Computed values

clean alpha-Al₂O₃ (0001), ordered monolayer of the phosphonic acid C11H23O3P (R-PO(OH)2 → RPO3H* + H*, R = undec-10-enyl, H* on a surface anion), surface density 5.11 molecules per nm², 1 in each cell by rev-vdW-DF2 (remark: not checked against measurements; protons moved, so the layer isn't quite the equation's product; includes a rearrangement of the surface) → reaction energy per molecule (from the uncoated surface and the gas, negative if favourable) -4.18 eV, reaction energy per area (from the uncoated surface and the gas, negative if favourable) -21.4 eV/nm²
amorphous HfO2 with 6.7 OH per nm², reaction O-H* + HfI4 → O-HfI3* + HI, 1.19 nm² cell, gas at 10 Pa by transition-state theory on ωB97M-V//r²SCAN+rVV10 (remark: r2SCAN+rVV10 missed its lab check on sticking probabilities; one patch of a glass that a learned potential made; with estimated vibrations) → Arrhenius activation energy of the reaction from the adsorbed state (250 °C) 0.85 eV, log10 of the rate constant of the reaction from the adsorbed state in s⁻¹ (250 °C) 4.3, log10 of the reverse rate constant in s⁻¹ (250 °C) 8.5, log10 of the reaction probability per collision (250 °C) 0.0
surface step CH₂CCC* + O* → CHCCC* + OH* on the (0001) face of ruthenium by rev-vdW-DF2 → C-H distance in the transition state (breaking bond) 1.47 Å, H-O distance in the transition state (forming bond) 1.28 Å, magnitude of the transition state's imaginary frequency (rigid slab) 1605 cm-1, net Bader charge on the adsorbate in the transition state -1.60 e, zero-point correction to the forward barrier -0.18 eV
SiH₂Cl₂_ads → SiHCl₂_ads + H_ads step on the Ru/Si-terminated surface of CsCl-type RuSi(110) by rev-vdW-DF2 (remark: not checked against measurements) → reaction energy (each species adsorbed separately) -0.05 eV